1. product complex of the gas-phase ligand exchange Sb(N(CH3)2)3 + SiH2Cl2 → Sb(N(CH3)2)2Cl + SiH2ClN(CH3)2, S = 0: ωB97X-D3(BJ) entropy relative to the separated reactants at 298 K and 1 bar -160.8 J/(mol K), net charge of the first reactant fragment from Hirshfeld population analysis 0.18 e
2. otherwise bare AlAs(110) surface, reaction CH3* + H* → CH4(g) (recombinative desorption) at two bonded surface atoms (Al-CH3 and As-H), calculated in a cell of 1.36 square nanometers: transition-state theory on RPBE//r2SCAN+rVV10 (remark: r2SCAN+rVV10 missed its lab check on barriers; a higher saddle may lie on the way) log10 of the barrier-crossing rate constant (k in s⁻¹) at 400 °C 3.2, log10 of the barrier-crossing rate constant (k in s⁻¹) at 550 °C 5.0, log10 of the barrier-crossing rate constant (k in s⁻¹) at 700 °C 6.2
3. bilayer of α-In2Se3-type Al2Te3 (fourfold side down) midway between AbBcA BcCaB and AbBcA CaAbC stacking, stacking listed bottom to top, anions in uppercase: optB86b-vdW (remark: not checked against measurements; rough, as the gap is nearly or fully closed) ΔV (top vacuum − bottom vacuum) -2104.7 mV
4. cubic ordered In0.25Al0.75As (P-43m, #215), In-site K, alloy with an ordered atomic arrangement: r²SCAN nearest-neighbour distance d_NN of K (neighbour: As), charge 0 2.88 Å, Δr(K) from the lattice site, q = 0 0.73 Å, nearest-neighbour distance d_NN of K (neighbour: As), charge -1 2.81 Å, Δr(K) from the lattice site, q = -1 0.53 Å, nearest-neighbour distance d_NN of K (neighbour: As), charge -2 2.88 Å, Δr(K) from the lattice site, q = -2 0.61 Å
5. H-decorated C_O defect in the near-interface region of a-Al2O3 on bixbyite In2O3(001), located in bixbyite-type In2O3 at a distance of 2.5 Å from interface 1: HSE06 (remark: one site in one model; includes a wider rearrangement of the stack; the passivant doesn't stay bonded at the defect; its depth differs with its charge; not checked against measurements) binding energy of H relative to a free H atom (positive if bound), charge state +4 before and after binding 1.79 eV, binding energy of H relative to a free H atom (positive if bound), charge state +3 before and after binding 4.13 eV, energy cost of removing the bound H as a free atom with E_F at the conduction band edge of bixbyite-phase In2O3 2.50 eV
6. β-Si3N4(0001) with 6.0 Si-H and 6.0 NH per nm², etch step (*N)2(*NH)SiH + HF(g) → (*N)2SiHF···*NH2 (HF adding across the Si-N back bond (to *NH)), 1.50 nm² cell: rev-vdW-DF2//r2SCAN+rVV10 (remark: not checked against measurements) pre-reaction adsorption energy (negative = favorable) -0.48 eV, reaction energy from separated reactants to product 0.04 eV
7. β-Ga2O3, Ga-site Fe paired with O-site Cl, charge +1, spin 5/2, on the O site with 3 Ga at a mean 1.91 Å and the Ga site with 6 O at a mean 2.00 Å, about C1 symmetry, nucleus: O with 2 Ga at 1.84 to 1.95 Å and 1 Fe at 1.95 Å, 1.95 Å from the atom with the most spin: HSE06 principal component of A(¹⁷O) with the smallest absolute value -10.4 MHz, intermediate-magnitude principal value of the ¹⁷O hyperfine tensor -13.4 MHz, ¹⁷O A-tensor eigenvalue of largest magnitude -20.2 MHz, A_iso^core(¹⁷O) 3.92 MHz
8. a-GaZnO (Ga:Zn = 1:1), O atom (neighbours Ga at 1.84 Å (which has 4 O), Zn at 1.99 Å (3 O), Ga at 2.17 Å (5 O), Zn at 2.24 Å (3 O); 2.89 Å from the defect) at an O vacancy holding one H (charge -1; as H on metal; the missing O was bonded to 1 Ga and 2 Zn; nearest metals Ga at 1.7 Å, Zn at 2.0 Å, Zn at 2.3 Å, Zn at 2.8 Å and Ga at 3.6 Å): r²SCAN (remark: such values missed their lab check; a learned potential made the glass; it may ionize in a larger cell; metals trap two of the electrons; the sign means little, as η is near 1) ¹⁷O QCC (C_Q) -1.95 MHz, quadrupolar asymmetry 0.93
9. [B(C2H3O2)2(OH)(H2O)] in aqueous solution, tetrahedral, singlet, ligand bound by 2 carboxyl O; ligand, in any protonation state: acetate: B3LYP-D4/C-PCM with no outer waters length of the O–H bond to the most positive H atom 0.975 Å, ZPE correction 387.8 kJ mol⁻¹, number of atoms coordinated to B 4
10. a-GaZnO (Ga:Zn = 5:1), O atom (bonded to 3 Ga and 1 Zn; to 2 Ga and 2 Zn without the defect; 3.73 Å from the defect) at interstitial H (charge -1; as a hydroxyl; nearest metals Ga at 2.3 Å, Ga at 2.4 Å, Ga at 2.6 Å, Ga at 2.7 Å and Zn at 3.1 Å): r²SCAN (remark: such values missed their lab check; a learned potential made the glass; metals trap two of the electrons) ¹⁷O QCC (C_Q) -3.80 MHz, quadrupolar asymmetry 0.76
11. a-InGaO (In:Ga = 1:5), O atom (bonded to 3 Ga at 1.81 to 1.93 Å), defect-free, melt-quenched sample 8: r²SCAN (remark: such values missed their lab check; a learned potential made the glass) ¹⁷O QCC (C_Q) 5.61 MHz, quadrupolar asymmetry 0.17
12. amorphous InGaZnO_x (In/Ga/Zn molar ratio 10/1/1), O atom (bonded to 2 In and 1 Ga; 3.11 Å from the defect) at an O vacancy holding one H (charge +1; as H on metal; the missing O was bonded to 3 In and 1 Ga; nearest metals Ga at 1.8 Å, In at 2.2 Å, In at 2.5 Å, In at 2.8 Å and In at 3.6 Å): r²SCAN (remark: not checked against measurements; a learned potential made the glass; the structure isn't a minimum in HSE06; without the cell's charged background, about 0.2 eV higher per unit of positive charge; with the core hole its sign may differ) initial-state oxygen 1s core-electron binding energy minus its mean value in the film without defects -0.20 eV, initial-state ΔBE(O 1s) vs. the same atom without the defect -0.02 eV
13. Si3Ge (space group P-4m2) in which As replaces 1.04% of the Si atoms (3.8×10²⁰ cm⁻³), chemically ordered alloy, supercell of neutral dopants, mm2 dopant site with 2 Si and 2 Ge nearest neighbors, lattice constants from undoped r2SCAN, SOC not included: HSE06 on r2SCAN geometries (remark: not checked against measurements; another form is close in energy, and other methods may prefer it) band velocity renormalization v/v_undoped at the Fermi surface (corrected for Brillouin-zone folding) 0.99, spectral weight of the unfolded band at the Fermi surface 94 %, As character of the band at the Fermi surface 2.7 %, wavefunction weight of the undoped band on the replaced atom at k_F 0.7 %
14. bare Co(0001), C atom (bonded to 3 H and N; one of 6 alike) of intact adsorbed SiH(NMe2)3, coverage 1.19 per nm²: r2SCAN ΔSCF on r2SCAN+rVV10 geometries (remark: not checked against measurements; at best metastable, as a reacted form is lower) initial-state part of the C 1s shift (relative to C bonded to 3 H and N in gaseous SiH(NMe2)3, after adding the adsorbate-free surface's work function) 1.51 eV
15. unpassivated (110) face of rutile-structured SnO2, ordered monolayer of the phosphonic acid C7H9O3P (R-PO(OH)2 → RPO3H* + H*, R = benzyl, H* on a surface anion), molecular coverage 4.66 nm⁻², 2 per periodic cell: BEEF-vdW on rev-vdW-DF2 geometries (remark: this kind of calculation missed its lab check; sensitive to the slab's thickness; such changes were mostly too negative; not every molecule is bonded to the surface; a proton has passed between the heads, so the equation gives their average form; may be far off, as the layer closes the slab's gap) work function change upon coating (vacuum level shift, no band bending) -1.17 eV
16. an intermediate of the gas-phase ligand exchange Co(acac)2 + BCl3 → Co(acac)Cl + BCl2OC(CH3)(CHC(CH3)(O)), quartet, with both the old and the new bonds; acac: acetylacetonate: ωB97M-V//ωB97X-D3(BJ) (remark: not checked against measurements) ΔH(298 K) relative to separated reactants -91.9 kJ mol⁻¹
17. cubic In2O3, In-site Os, 6-fold O-coordinated In site, mean distance 2.18 Å, total magnetic moment 3 μB for q = +2 and 2 μB for q = +1: HISS (remark: this method missed its lab check) (+/2+) defect level above the top of the valence band 2.49 eV, (+/2+) defect level below the bottom of the conduction band 1.06 eV
18. InGaZnO4 (P2/m), Li on Zn's site next to Zn on Ga's site, Ga and Zn ordered in rows, charge -1, spin 1/2, about C1 symmetry, nucleus: In with 6 O at 2.14 to 2.25 Å, 3.11 Å from the atom with the most spin: HSE06 (remark: the isotropic part lacks core polarization) ¹¹⁵In isotropic hyperfine constant -21.1 MHz, anisotropic ¹¹⁵In hyperfine interaction constant b (A∥ = a + 2b) -0.44 MHz
19. amorphous InGaZnO_x (In/Ga/Zn molar ratio 2/1/1), O atom (bonded to 1 In, 2 Ga and 1 Zn; 3.15 Å from the defect) at interstitial H (charge -1; as H on metal; nearest metals In at 1.8 Å, In at 2.1 Å, In at 2.8 Å, Ga at 3.1 Å and In at 3.2 Å): LAK on r2SCAN geometries (remark: such values missed their lab check; a learned potential made the glass; usually not the lowest form at this charge) ¹⁷O QCC (C_Q) 2.70 MHz
20. NbC (Fm-3m), Cd migration by the vacancy mechanism, on C's site, paired with a vacancy of C: PBEsol on r2SCAN geometries (remark: not checked against measurements; the ideal crystal is unstable in this method) binding energy of the solute–vacancy pair (positive values mean binding) 0.00 eV
21. 4H-SiC, C-site N paired with Si-site Be, 4H polytype, charge 0, spin 1/2, on the hexagonal site of C and the hexagonal site of Si, about Cs symmetry, nucleus: C with 3 Si at 1.86 Å, with the most spin: r2SCAN on HSE06 geometries Voronoi spin population of the atom 0.482 electrons
22. Be atom inserted into amorphous TiB2, atom relaxed after insertion at the largest voids, unweighted mean over sites: r²SCAN (remark: not checked against measurements; a learned potential made the glass; the glass settled further at some sites) E_sol (ref. bulk Be) -0.01 eV
23. amorphous-phase TeO2, reaction Te-O + H2O → Te-OH + H-O of one molecule with one Te-O bond, single 2.11 Å bond picked for low TS energy, attacked Te 4-fold coordinated by O, leaving O 2-fold coordinated by Te, bond angle at that O 125°: r2SCAN+rVV10 (remark: this method missed its lab check on reaction energies; a learned potential made the glass; other bonds change too) energy of reaction from the separated gas molecule and glass, negative when energetically favored -0.02 eV
24. hydroxylated monoclinic ZrO2(-111) surface (4.5 bridging OH/nm²), F atom (bonded to S, and to Zr of the surface) of intact adsorbed SF6, θ = 0.75 nm⁻²: r2SCAN ΔSCF on r2SCAN+rVV10 geometries (remark: not checked against measurements) F 1s binding-energy shift excluding final-state relaxation, relative to F bound to S in gaseous SF6 0.46 eV